CdHfN2 in I41/amd, no. 141 | PBEsol | electron effective mass m* 0.21 m_0
Mg3PdGa2Al3 in P-62m, no. 189 | PET-MAD-S 1.6 (machine-learned potential) (remark: without LO-TO splitting) | highest phonon wavenumber at q = 0 (without LO–TO splitting) 310 cm-1
Cu5In2Sn in I4/mmm, no. 139, constrained to the Ag5In2Sn lattice | r2SCAN | mean NN distance 2.967 Å | average Cu-site bond length (10 nearest neighbors) 2.986 Å
Cs3Na3As2 in P3m1, no. 156 | MACE-MPA-0 (machine-learned potential) (remark: without LO-TO splitting) | highest phonon wavenumber at q = 0 (without LO–TO splitting) 194 cm-1